Relaxed structures from a DFT study of interstitial B at the Si core of the basal 90° Shockley partial in SiC (P63mc)

They can include metastable forms and reference structures, such as a clean host or a free molecule. Learned potentials proposed many of the starting structures, and made any amorphous part.

The defect in the dipole's cell (BC448Si448, charge -3), relaxed in r2SCAN:
897
Lattice="19.5304 -20.1947 -1.4829 17.7455 20.1947 1.5496 0 0 12.3107" pbc="T T T"
C 7.016 -2.982 -0.082
Si 5.338 -2.255 -0.096
C 19.109 -17.971 0
Si 20.9 -17.346 -0.012
C 20.986 -15.451 0.005
C 15.691 -15.429 0.02
Si 17.459 -14.806 0.016
Si 22.776 -14.825 0.005
C 17.502 -12.909 0.027
C 22.817 -12.92 0.025
Si 15.735 -12.283 0.031
Si 21.043 -12.283 0.026
Si 26.389 -12.312 0.043
C 10.43 -10.422 0.032
C 15.739 -10.399 0.041
C 21.056 -10.388 0.039
C 26.402 -10.399 0.045
Si 13.964 -9.785 0.041
Si 19.276 -9.757 0.042
Si 24.624 -9.74 0.042
C 8.651 -7.955 0.006
C 24.623 -7.828 0.049
C 29.987 -7.848 0.043
Si 10.424 -7.364 0.039
C 31.833 -5.331 0.039
Si 6.939 -4.856 -0.031
Si 28.196 -4.57 0.049
C 33.761 -2.819 0.025
C 28.191 -2.604 0.049
Si 31.987 -2.152 0.029
C 13.945 -7.903 0.052
C 19.257 -7.86 0.053
Si 15.701 -7.261 0.058
Si 21.032 -7.22 0.053
Si 26.41 -7.168 0.051
C 10.415 -5.512 0.061
C 15.648 -5.376 0.075
C 20.979 -5.33 0.062
C 26.397 -5.255 0.052
Si 12.143 -4.824 0.08
Si 17.398 -4.725 0.072
Si 22.756 -4.671 0.063
C 12.084 -2.937 0.123
C 17.275 -2.834 0.085
C 22.637 -2.782 0.077
Si 15.482 -2.219 0.105
Si 20.803 -2.174 0.074
Si 26.222 -2.044 0.059
C 15.239 -0.335 0.129
C 20.526 -0.297 0.067
Si 18.743 0.325 0.083
Si 10.322 -2.412 0.152
Si 13.419 0.276 0.184
C 9.895 -0.578 0.448
C 8.309 -0.561 1.102
Si 7.893 -2.395 1.443
C 2.938 -0.318 1.433
Si 4.76 0.292 1.378
Si 26.56 0.584 1.442
C 4.939 2.183 1.44
Si 6.776 2.767 1.442
Si 18.241 -17.337 1.543
C 23.658 -15.471 1.539
Si 20.109 -14.812 1.548
Si 7.771 -7.356 1.539
C 7.784 -5.498 1.523
C 4.444 -2.876 1.456
Si 2.719 -2.214 1.466
Si 36.688 0.331 1.544
C 26.437 2.44 1.541
C 6.819 4.675 1.496
C 12.211 9.769 1.55
Si 10.435 10.431 1.538
C 15.806 12.306 1.537
C 21.103 12.285 1.537
Si 17.588 12.932 1.534
Si 22.875 12.884 1.537
Si 12.251 12.969 1.532
C 17.653 14.823 1.519
C 22.913 14.763 1.516
Si 14.111 15.483 1.52
Si 19.441 15.452 1.511
C 19.565 17.349 1.484
Si 17.819 17.995 1.495
C 18.331 -15.442 1.552
Si 14.824 -14.791 1.561
C 14.858 -12.901 1.568
C 20.154 -12.912 1.563
C 25.489 -12.947 1.576
Si 13.09 -12.281 1.57
Si 18.383 -12.284 1.567
Si 23.714 -12.291 1.568
C 13.091 -10.409 1.577
C 18.393 -10.393 1.578
C 23.729 -10.388 1.578
Si 11.314 -9.816 1.572
Si 16.616 -9.767 1.581
Si 21.948 -9.747 1.579
Si 27.295 -9.748 1.587
C 11.305 -7.949 1.579
C 16.593 -7.875 1.594
C 21.937 -7.844 1.589
C 27.307 -7.831 1.586
Si 13.057 -7.304 1.593
Si 18.359 -7.239 1.594
Si 23.72 -7.195 1.59
Si 29.098 -7.194 1.577
C 13.022 -5.428 1.615
C 18.301 -5.352 1.607
C 23.685 -5.3 1.598
C 29.13 -5.295 1.562
Si 9.546 -4.923 1.601
Si 14.756 -4.754 1.618
Si 20.064 -4.703 1.603
Si 30.947 -4.674 1.577
Si 25.478 -4.625 1.6
C 14.65 -2.861 1.643
C 19.933 -2.813 1.611
C 31.047 -2.782 1.564
C 25.409 -2.726 1.624
Si 18.127 -2.196 1.622
Si 34.681 -2.187 1.563
Si 23.525 -2.111 1.625
Si 29.252 -2.078 1.584
C 17.892 -0.313 1.629
C 23.134 -0.253 1.597
C 34.898 -0.295 1.558
C 29.649 -0.213 1.576
Si 21.369 0.349 1.6
Si 31.409 0.367 1.565
C 10.503 2.082 1.644
C 15.92 2.202 1.629
C 21.206 2.244 1.592
C 31.586 2.266 1.571
Si 12.297 2.767 1.637
Si 17.686 2.839 1.61
Si 22.946 2.911 1.584
Si 33.351 2.871 1.565
Si 28.17 3.007 1.562
C 12.231 4.669 1.596
C 17.602 4.73 1.59
C 22.897 4.791 1.571
C 28.182 4.869 1.579
Si 8.625 5.286 1.559
Si 14.016 5.33 1.591
Si 19.372 5.369 1.582
Si 24.662 5.417 1.586
Si 29.944 5.439 1.576
C 8.636 7.216 1.552
C 13.99 7.236 1.571
C 19.333 7.264 1.569
C 24.638 7.3 1.575
C 29.956 7.317 1.581
Si 12.204 7.861 1.565
Si 17.557 7.88 1.568
Si 22.868 7.891 1.568
Si 28.177 7.906 1.58
C 17.551 9.772 1.554
C 22.856 9.769 1.558
Si 15.778 10.407 1.551
Si 21.091 10.396 1.553
Si 26.399 10.372 1.567
C 9.56 -3.091 1.663
Si 12.868 -2.263 1.67
Si 16.092 0.308 1.656
C 12.569 -0.38 1.751
Si 10.701 0.182 1.886
Si 7.491 0.205 2.751
C 5.623 -0.361 2.886
Si 6.939 -4.856 3.047
C 7.015 -2.982 2.995
Si 5.337 -2.255 2.982
Si 2.076 0.32 2.983
C 7.683 2.103 2.971
C 2.245 2.213 3.003
Si 4.054 2.826 2.989
Si 5.929 5.333 3.037
Si 22.075 15.421 3.047
C 16.911 17.36 3.039
C 19.109 -17.971 3.078
Si 20.9 -17.346 3.065
C 20.986 -15.451 3.083
C 15.691 -15.429 3.098
Si 17.459 -14.806 3.093
Si 22.776 -14.825 3.082
C 17.502 -12.909 3.104
C 22.817 -12.92 3.102
Si 15.735 -12.283 3.108
Si 21.043 -12.283 3.104
Si 26.39 -12.313 3.122
C 10.43 -10.422 3.108
C 15.739 -10.399 3.118
C 21.057 -10.388 3.116
C 26.403 -10.401 3.124
Si 13.964 -9.785 3.119
Si 19.277 -9.756 3.119
Si 24.624 -9.743 3.12
C 8.651 -7.955 3.084
C 13.945 -7.903 3.13
C 19.258 -7.859 3.13
C 24.625 -7.832 3.126
C 29.984 -7.845 3.131
Si 10.424 -7.364 3.117
Si 15.701 -7.261 3.135
Si 21.033 -7.219 3.13
Si 26.414 -7.179 3.128
C 10.415 -5.512 3.138
C 20.979 -5.33 3.138
C 26.422 -5.275 3.129
C 31.831 -5.332 3.123
Si 17.398 -4.725 3.149
Si 22.757 -4.671 3.134
Si 28.27 -4.667 3.126
C 22.628 -2.784 3.137
C 28.362 -2.817 3.122
C 33.761 -2.819 3.107
Si 20.801 -2.17 3.146
Si 26.511 -2.191 3.128
Si 31.985 -2.156 3.113
C 20.529 -0.291 3.148
B 27.032 -0.348 3.129
C 32.261 -0.271 3.108
C 25.623 0.29 3.13
Si 34.04 0.34 3.099
Si 23.914 0.465 3.135
Si 28.837 0.467 3.115
C 34.21 2.235 3.101
C 23.756 2.344 3.129
C 28.98 2.356 3.116
Si 9.54 2.691 3.136
Si 20.336 2.858 3.138
Si 25.548 2.862 3.124
Si 30.744 2.913 3.111
C 9.525 4.623 3.115
C 14.927 4.709 3.134
C 20.26 4.748 3.124
C 25.534 4.797 3.118
C 30.807 4.802 3.113
Si 11.317 5.295 3.126
Si 16.704 5.354 3.127
Si 22.022 5.39 3.119
Si 27.287 5.44 3.116
C 11.31 7.215 3.106
C 16.667 7.253 3.11
C 21.987 7.278 3.109
C 27.29 7.317 3.117
Si 9.531 7.864 3.092
Si 14.884 7.871 3.108
Si 20.217 7.886 3.107
Si 25.518 7.902 3.112
C 9.541 9.78 3.08
C 14.884 9.769 3.092
C 20.206 9.772 3.094
C 25.512 9.771 3.105
Si 13.107 10.412 3.087
Si 18.439 10.405 3.091
Si 23.74 10.382 3.096
C 13.135 12.319 3.075
C 18.461 12.3 3.075
C 23.742 12.259 3.08
Si 14.924 12.943 3.074
Si 20.237 12.918 3.072
C 14.988 14.835 3.062
C 20.295 14.807 3.053
Si 16.785 15.465 3.056
C 15.648 -5.376 3.152
Si 12.142 -4.824 3.157
C 12.084 -2.937 3.201
C 17.275 -2.833 3.162
Si 10.322 -2.411 3.23
Si 15.481 -2.219 3.182
C 15.239 -0.335 3.207
Si 18.744 0.327 3.163
C 13.234 2.169 3.187
C 18.579 2.221 3.15
Si 15.009 2.817 3.165
Si 13.419 0.276 3.261
C 9.895 -0.578 3.526
C 8.309 -0.561 4.18
C 4.444 -2.876 4.533
Si 7.893 -2.395 4.52
Si 2.719 -2.214 4.543
C 2.938 -0.318 4.511
Si 4.76 0.292 4.455
C 4.939 2.183 4.518
Si 6.776 2.767 4.52
Si 18.242 -17.336 4.62
C 23.658 -15.471 4.617
C 18.331 -15.442 4.629
Si 14.828 -14.785 4.639
Si 20.109 -14.812 4.625
C 14.86 -12.896 4.646
C 20.154 -12.912 4.64
Si 13.09 -12.283 4.648
Si 18.383 -12.284 4.644
Si 23.714 -12.291 4.646
Si 11.314 -9.816 4.65
Si 7.771 -7.356 4.616
C 7.784 -5.497 4.6
C 25.409 -2.725 4.636
Si 34.681 -2.187 4.644
Si 23.525 -2.111 4.648
C 34.898 -0.295 4.636
Si 36.688 0.331 4.621
C 31.587 2.266 4.649
Si 33.351 2.871 4.642
C 6.819 4.675 4.574
Si 8.625 5.286 4.637
Si 24.662 5.417 4.649
C 8.636 7.215 4.63
C 13.99 7.236 4.649
C 19.333 7.264 4.648
C 24.638 7.3 4.649
Si 12.204 7.861 4.643
Si 17.557 7.881 4.646
Si 22.868 7.891 4.647
C 12.211 9.769 4.628
C 17.55 9.772 4.632
C 22.856 9.769 4.636
Si 10.435 10.431 4.621
Si 15.777 10.407 4.629
Si 21.091 10.396 4.631
Si 26.399 10.372 4.644
C 15.805 12.307 4.616
C 21.103 12.285 4.614
Si 17.587 12.932 4.612
Si 22.875 12.884 4.614
Si 12.249 12.967 4.614
C 17.653 14.823 4.597
C 22.913 14.763 4.593
Si 14.11 15.482 4.601
Si 19.44 15.452 4.588
C 19.565 17.348 4.562
Si 17.819 17.995 4.573
C 18.019 19.891 4.56
C 25.49 -12.947 4.654
C 13.09 -10.41 4.655
C 18.393 -10.393 4.656
C 23.729 -10.388 4.656
Si 16.616 -9.767 4.659
Si 21.948 -9.747 4.657
Si 27.295 -9.748 4.667
C 11.305 -7.95 4.656
C 16.593 -7.875 4.671
C 21.937 -7.844 4.666
C 27.307 -7.831 4.669
Si 13.057 -7.304 4.67
Si 18.359 -7.239 4.671
Si 23.72 -7.195 4.665
Si 29.098 -7.194 4.682
C 13.022 -5.428 4.692
C 18.301 -5.352 4.684
C 23.685 -5.3 4.668
C 29.13 -5.295 4.69
Si 9.546 -4.922 4.678
Si 14.756 -4.754 4.696
Si 20.064 -4.703 4.678
Si 30.947 -4.673 4.668
Si 25.478 -4.625 4.66
C 9.56 -3.091 4.741
C 14.65 -2.861 4.721
C 19.933 -2.813 4.684
C 31.047 -2.782 4.667
Si 12.868 -2.263 4.748
Si 18.127 -2.196 4.699
Si 29.252 -2.077 4.655
C 17.892 -0.313 4.707
C 23.135 -0.253 4.677
C 29.653 -0.213 4.652
Si 16.091 0.308 4.734
Si 21.369 0.349 4.69
Si 31.411 0.367 4.653
C 10.503 2.082 4.722
C 15.92 2.202 4.707
C 21.206 2.244 4.683
C 26.438 2.44 4.706
Si 12.297 2.767 4.715
Si 17.686 2.839 4.689
Si 22.946 2.911 4.675
Si 28.17 3.008 4.672
C 12.231 4.669 4.674
C 17.602 4.73 4.668
C 22.897 4.792 4.669
C 28.182 4.869 4.653
Si 14.016 5.33 4.669
Si 19.372 5.369 4.662
Si 29.944 5.439 4.653
C 29.956 7.317 4.657
Si 28.177 7.906 4.655
C 12.569 -0.38 4.829
Si 26.567 0.583 4.819
Si 10.701 0.182 4.963
Si 7.491 0.205 5.829
C 5.623 -0.361 5.964
C 7.683 2.103 6.048
Si 20.9 -17.346 6.143
Si 6.939 -4.856 6.125
C 7.016 -2.982 6.073
Si 5.338 -2.255 6.059
Si 2.076 0.321 6.061
C 2.245 2.213 6.08
Si 4.054 2.826 6.066
Si 5.929 5.333 6.114
Si 20.237 12.918 6.15
C 14.988 14.835 6.142
C 20.295 14.808 6.131
Si 22.075 15.421 6.124
Si 16.785 15.465 6.134
C 16.911 17.36 6.118
C 19.109 -17.97 6.155
C 20.986 -15.451 6.16
C 15.692 -15.427 6.176
Si 17.46 -14.805 6.172
Si 22.776 -14.825 6.16
C 17.503 -12.908 6.182
C 22.817 -12.92 6.18
Si 15.736 -12.282 6.186
Si 21.043 -12.283 6.181
Si 26.389 -12.312 6.2
C 10.43 -10.421 6.186
C 15.739 -10.398 6.196
C 21.057 -10.388 6.193
C 26.402 -10.399 6.203
Si 13.964 -9.786 6.196
Si 19.276 -9.756 6.196
Si 24.624 -9.74 6.198
C 8.651 -7.954 6.161
C 13.945 -7.903 6.208
C 19.257 -7.86 6.208
C 24.623 -7.827 6.204
C 29.987 -7.847 6.22
Si 10.424 -7.364 6.194
Si 15.701 -7.261 6.213
Si 21.032 -7.22 6.206
Si 26.41 -7.168 6.204
C 10.416 -5.512 6.216
C 15.648 -5.376 6.23
C 20.979 -5.33 6.214
C 26.397 -5.255 6.206
C 31.833 -5.331 6.208
Si 12.143 -4.824 6.235
Si 17.398 -4.725 6.226
Si 22.756 -4.671 6.206
Si 28.197 -4.569 6.203
C 17.275 -2.834 6.239
C 22.637 -2.782 6.198
C 33.762 -2.818 6.189
C 28.191 -2.604 6.195
Si 20.803 -2.174 6.218
Si 31.987 -2.152 6.197
Si 26.223 -2.044 6.199
C 20.527 -0.296 6.229
C 32.264 -0.269 6.186
C 25.716 -0.23 6.244
Si 18.743 0.325 6.242
Si 34.041 0.342 6.177
Si 23.975 0.378 6.216
Si 28.763 0.522 6.188
C 18.578 2.22 6.231
C 34.211 2.236 6.178
C 23.836 2.28 6.203
C 29.017 2.397 6.201
Si 9.54 2.69 6.214
Si 15.008 2.817 6.243
Si 20.334 2.858 6.219
Si 30.759 2.927 6.194
Si 25.558 2.977 6.222
C 9.525 4.623 6.193
C 14.926 4.709 6.212
C 20.259 4.748 6.204
C 25.531 4.845 6.201
C 30.816 4.814 6.19
Si 11.317 5.295 6.204
Si 16.703 5.354 6.205
Si 22.021 5.394 6.203
Si 27.296 5.451 6.194
C 11.31 7.215 6.184
C 16.667 7.253 6.188
C 21.986 7.281 6.191
C 27.292 7.322 6.194
Si 9.531 7.864 6.17
Si 14.884 7.871 6.186
Si 20.216 7.887 6.186
Si 25.517 7.902 6.188
C 9.541 9.78 6.161
C 14.884 9.769 6.171
C 20.206 9.772 6.172
C 25.511 9.771 6.183
Si 13.107 10.413 6.166
Si 18.439 10.405 6.168
Si 23.74 10.383 6.173
C 13.135 12.319 6.156
C 18.461 12.3 6.153
C 23.742 12.259 6.158
Si 14.924 12.943 6.153
C 12.084 -2.937 6.278
Si 10.322 -2.411 6.307
Si 15.482 -2.219 6.259
C 15.239 -0.335 6.284
Si 13.419 0.276 6.339
C 13.233 2.168 6.265
C 9.895 -0.578 6.603
C 8.309 -0.561 7.257
Si 4.76 0.292 7.533
C 4.444 -2.876 7.611
Si 7.893 -2.395 7.598
Si 2.72 -2.214 7.621
C 2.938 -0.318 7.589
C 4.939 2.183 7.596
Si 6.776 2.767 7.598
C 19.565 17.349 7.64
C 18.018 19.891 7.638
Si 18.243 -17.336 7.698
C 23.658 -15.471 7.695
C 18.332 -15.442 7.707
Si 14.826 -14.787 7.716
Si 20.109 -14.812 7.703
C 14.859 -12.897 7.724
C 20.154 -12.912 7.718
C 25.489 -12.946 7.732
Si 13.088 -12.284 7.725
Si 18.384 -12.283 7.722
Si 23.714 -12.29 7.723
C 13.09 -10.41 7.732
C 18.392 -10.393 7.733
C 23.729 -10.387 7.734
Si 11.314 -9.816 7.728
Si 16.616 -9.767 7.737
Si 21.946 -9.748 7.734
Si 27.295 -9.742 7.744
C 11.305 -7.949 7.734
C 16.593 -7.875 7.749
C 21.934 -7.846 7.744
C 27.304 -7.819 7.745
Si 7.771 -7.355 7.694
Si 13.057 -7.304 7.748
Si 18.358 -7.239 7.749
Si 23.715 -7.197 7.743
Si 29.089 -7.165 7.748
C 7.784 -5.497 7.678
C 23.672 -5.304 7.747
C 29.106 -5.239 7.746
Si 30.936 -4.657 7.741
Si 25.457 -4.628 7.745
C 31.018 -2.766 7.734
C 25.349 -2.743 7.742
Si 34.681 -2.186 7.722
Si 23.487 -2.134 7.748
Si 29.216 -2.023 7.733
C 34.896 -0.294 7.714
C 29.65 -0.189 7.725
Si 36.687 0.331 7.699
Si 31.406 0.374 7.724
C 31.595 2.27 7.728
C 26.411 2.387 7.746
Si 22.972 2.881 7.746
Si 33.355 2.873 7.721
Si 28.156 2.991 7.736
C 6.819 4.675 7.652
C 17.601 4.73 7.746
C 22.904 4.772 7.739
C 28.172 4.861 7.732
Si 8.625 5.286 7.715
Si 14.015 5.33 7.747
Si 19.37 5.369 7.74
Si 24.657 5.43 7.737
Si 29.94 5.434 7.731
C 8.636 7.216 7.708
C 13.99 7.236 7.727
C 19.332 7.264 7.726
C 24.635 7.307 7.73
C 29.954 7.314 7.735
Si 12.204 7.861 7.721
Si 17.556 7.881 7.724
Si 22.866 7.896 7.726
Si 28.177 7.908 7.734
C 12.211 9.769 7.707
C 17.55 9.772 7.71
C 22.856 9.772 7.714
Si 10.435 10.431 7.703
Si 15.778 10.407 7.707
Si 21.09 10.398 7.708
Si 26.399 10.373 7.721
C 15.806 12.306 7.694
C 21.103 12.286 7.692
Si 17.588 12.932 7.69
Si 22.875 12.885 7.692
Si 12.251 12.969 7.696
C 17.653 14.823 7.675
C 22.913 14.763 7.671
Si 14.111 15.483 7.682
Si 19.441 15.452 7.666
Si 17.819 17.995 7.652
C 13.022 -5.428 7.77
C 18.3 -5.353 7.761
Si 9.546 -4.922 7.756
Si 14.757 -4.755 7.773
Si 20.064 -4.705 7.756
C 9.56 -3.091 7.818
C 14.651 -2.861 7.799
C 19.935 -2.816 7.76
Si 12.868 -2.263 7.826
Si 18.128 -2.198 7.776
C 17.891 -0.314 7.785
C 23.143 -0.268 7.756
Si 16.09 0.308 7.812
Si 21.376 0.342 7.763
Si 26.629 0.502 7.779
C 10.503 2.082 7.799
C 15.92 2.202 7.785
C 21.221 2.239 7.755
Si 12.296 2.767 7.793
Si 17.685 2.839 7.768
C 12.231 4.669 7.751
C 12.569 -0.38 7.906
Si 10.701 0.182 8.041
Si 7.491 0.205 8.907
C 5.623 -0.361 9.042
Si 5.338 -2.255 9.137
Si 2.076 0.321 9.139
C 7.683 2.103 9.126
Si 4.054 2.826 9.144
C 19.109 -17.97 9.233
Si 20.9 -17.346 9.221
C 20.986 -15.451 9.238
Si 17.46 -14.805 9.249
Si 22.776 -14.825 9.238
C 8.651 -7.954 9.239
Si 6.939 -4.856 9.202
C 7.016 -2.982 9.151
C 2.244 2.213 9.158
Si 5.929 5.333 9.192
Si 9.53 7.864 9.248
C 9.538 9.781 9.239
C 14.884 9.769 9.248
C 20.207 9.771 9.249
Si 13.108 10.414 9.244
Si 18.439 10.404 9.246
C 13.137 12.32 9.235
C 18.462 12.3 9.231
C 23.742 12.26 9.235
Si 14.926 12.943 9.231
Si 20.238 12.919 9.227
C 14.99 14.835 9.221
C 20.296 14.808 9.209
Si 22.075 15.421 9.202
Si 16.786 15.465 9.213
C 16.912 17.361 9.197
C 15.692 -15.427 9.253
C 17.503 -12.908 9.259
C 22.817 -12.92 9.258
Si 15.735 -12.282 9.263
Si 21.043 -12.283 9.259
Si 26.389 -12.311 9.277
C 10.43 -10.421 9.264
C 15.739 -10.398 9.273
C 21.056 -10.388 9.271
C 26.402 -10.397 9.28
Si 13.964 -9.786 9.274
Si 19.276 -9.757 9.274
Si 24.623 -9.739 9.275
C 13.945 -7.903 9.285
C 19.255 -7.861 9.286
C 24.622 -7.826 9.282
C 29.981 -7.831 9.286
Si 10.424 -7.364 9.272
Si 15.701 -7.261 9.29
Si 21.03 -7.222 9.285
Si 26.408 -7.164 9.283
C 10.416 -5.512 9.294
C 15.649 -5.376 9.308
C 20.974 -5.334 9.293
C 26.393 -5.252 9.284
C 31.827 -5.325 9.279
Si 12.143 -4.824 9.313
Si 17.399 -4.726 9.304
Si 22.748 -4.678 9.29
Si 28.19 -4.553 9.281
C 17.277 -2.834 9.318
C 22.617 -2.791 9.293
C 33.753 -2.816 9.263
C 28.178 -2.589 9.278
Si 15.483 -2.22 9.337
Si 20.794 -2.176 9.301
Si 31.975 -2.146 9.268
Si 26.205 -2.039 9.285
C 20.528 -0.298 9.303
C 32.257 -0.266 9.263
C 25.728 -0.222 9.287
Si 18.743 0.325 9.318
Si 34.037 0.343 9.255
Si 23.993 0.369 9.291
Si 28.744 0.513 9.269
C 13.233 2.168 9.342
C 18.582 2.22 9.306
C 34.214 2.237 9.257
C 23.837 2.269 9.285
C 29.001 2.389 9.271
Si 9.54 2.69 9.292
Si 15.007 2.817 9.321
Si 20.341 2.856 9.293
Si 30.751 2.921 9.266
Si 25.558 2.953 9.279
C 9.524 4.623 9.271
C 14.926 4.709 9.29
C 20.26 4.746 9.279
C 25.533 4.833 9.273
C 30.811 4.809 9.269
Si 11.317 5.295 9.282
Si 16.702 5.354 9.282
Si 22.022 5.385 9.274
Si 27.294 5.45 9.272
C 11.309 7.216 9.262
C 16.666 7.253 9.265
C 21.988 7.275 9.264
C 27.291 7.322 9.272
Si 14.883 7.872 9.263
Si 20.217 7.886 9.262
Si 25.517 7.907 9.267
C 25.512 9.774 9.261
Si 23.74 10.385 9.251
C 12.084 -2.937 9.356
Si 10.322 -2.411 9.385
C 15.238 -0.335 9.362
Si 13.419 0.276 9.417
C 9.895 -0.578 9.681
C 8.309 -0.561 10.335
Si 4.76 0.292 10.611
C 4.444 -2.876 10.689
Si 7.893 -2.395 10.676
Si 2.72 -2.214 10.699
C 2.938 -0.318 10.666
C 4.939 2.183 10.673
Si 6.776 2.767 10.676
C 6.819 4.674 10.729
C 22.913 14.763 10.749
Si 19.441 15.452 10.744
C 19.566 17.349 10.718
Si 17.82 17.995 10.729
C 18.018 19.891 10.716
Si 18.241 -17.336 10.776
C 23.658 -15.471 10.772
C 18.331 -15.442 10.785
Si 14.828 -14.785 10.793
Si 20.109 -14.812 10.781
C 14.86 -12.896 10.801
C 20.154 -12.912 10.796
C 25.489 -12.946 10.809
Si 13.09 -12.283 10.803
Si 18.383 -12.284 10.8
Si 23.714 -12.291 10.801
C 13.09 -10.41 10.81
C 18.392 -10.393 10.812
C 23.729 -10.387 10.811
Si 11.314 -9.816 10.806
Si 16.616 -9.767 10.815
Si 21.946 -9.748 10.812
Si 27.295 -9.742 10.821
C 11.305 -7.95 10.812
C 16.593 -7.876 10.827
C 21.934 -7.846 10.822
C 27.304 -7.819 10.821
Si 7.771 -7.356 10.772
Si 13.057 -7.304 10.826
Si 18.358 -7.24 10.828
Si 23.715 -7.197 10.822
Si 29.089 -7.166 10.822
C 7.784 -5.497 10.756
C 13.022 -5.428 10.847
C 18.3 -5.353 10.84
C 23.672 -5.304 10.828
C 29.106 -5.239 10.818
Si 9.546 -4.923 10.834
Si 20.064 -4.705 10.837
Si 30.936 -4.657 10.815
Si 25.457 -4.628 10.826
C 19.935 -2.816 10.845
C 31.018 -2.767 10.808
C 25.349 -2.743 10.829
Si 34.681 -2.186 10.796
Si 23.487 -2.133 10.835
Si 29.216 -2.023 10.816
C 23.142 -0.268 10.828
C 34.896 -0.294 10.791
C 29.65 -0.19 10.811
Si 21.376 0.342 10.837
Si 36.687 0.331 10.777
Si 31.405 0.373 10.804
Si 26.63 0.502 10.795
C 21.221 2.239 10.831
C 31.594 2.27 10.802
C 26.411 2.388 10.811
Si 17.685 2.839 10.843
Si 22.971 2.881 10.823
Si 33.355 2.873 10.797
Si 28.155 2.991 10.808
C 12.231 4.669 10.829
C 17.601 4.73 10.822
C 22.904 4.772 10.812
C 28.172 4.861 10.81
Si 8.624 5.286 10.792
Si 14.015 5.331 10.824
Si 19.37 5.369 10.815
Si 24.657 5.43 10.809
Si 29.94 5.433 10.809
C 8.635 7.215 10.786
C 13.989 7.237 10.805
C 19.332 7.263 10.802
C 24.635 7.307 10.805
C 29.953 7.314 10.813
Si 12.203 7.863 10.799
Si 17.556 7.881 10.801
Si 22.866 7.896 10.801
Si 28.177 7.908 10.812
C 12.208 9.772 10.784
C 17.551 9.772 10.787
C 22.856 9.772 10.791
Si 10.432 10.439 10.776
Si 15.778 10.407 10.784
Si 21.09 10.398 10.786
Si 26.399 10.373 10.8
C 15.807 12.306 10.771
C 21.103 12.286 10.77
Si 17.589 12.932 10.767
Si 22.875 12.885 10.77
Si 12.249 12.974 10.769
C 17.655 14.823 10.752
Si 14.107 15.485 10.757
Si 14.757 -4.755 10.851
C 9.56 -3.091 10.896
C 14.651 -2.861 10.876
Si 12.868 -2.263 10.903
Si 18.128 -2.198 10.856
C 17.891 -0.314 10.862
Si 16.09 0.308 10.889
C 10.503 2.082 10.877
C 15.92 2.202 10.861
Si 12.296 2.767 10.87
C 12.569 -0.38 10.984
Si 10.701 0.182 11.119
Si 7.491 0.205 11.984
C 5.623 -0.361 12.119
Si 2.076 0.321 12.216
C 7.683 2.103 12.204
C 2.244 2.213 12.236
Si 4.054 2.826 12.222
C 32.263 -0.27 12.341
C 25.713 -0.23 12.329
Si 34.04 0.342 12.333
Si 28.76 0.521 12.349
C 34.211 2.236 12.335
C 29.016 2.396 12.34
Si 30.758 2.927 12.339
Si 25.557 2.978 12.335
C 9.525 4.623 12.348
C 25.531 4.845 12.346
C 30.815 4.814 12.347
Si 5.929 5.333 12.27
Si 22.021 5.394 12.346
Si 27.296 5.451 12.35
C 11.309 7.216 12.339
C 16.667 7.253 12.343
C 21.987 7.281 12.339
Si 9.53 7.864 12.324
Si 14.883 7.872 12.341
Si 20.216 7.887 12.339
Si 25.517 7.902 12.346
C 9.538 9.781 12.313
C 14.884 9.769 12.325
C 20.206 9.772 12.327
C 25.511 9.771 12.339
Si 13.108 10.414 12.32
Si 18.439 10.405 12.324
Si 23.74 10.383 12.329
C 13.137 12.32 12.307
C 18.462 12.3 12.309
C 23.742 12.259 12.313
Si 14.926 12.943 12.307
Si 20.238 12.918 12.305
C 14.99 14.836 12.294
C 20.296 14.808 12.287
Si 22.075 15.421 12.28
Si 16.786 15.465 12.288
C 16.912 17.361 12.271
Si 23.973 0.379 12.365
C 13.234 2.168 12.42
C 18.578 2.22 12.381
C 23.835 2.281 12.367
Si 9.54 2.69 12.369
Si 15.008 2.817 12.398
Si 20.334 2.858 12.367
C 14.926 4.709 12.367
C 20.259 4.748 12.354
Si 11.317 5.295 12.359
Si 16.703 5.354 12.359
C 27.292 7.322 12.35
C 18.018 19.891 13.793
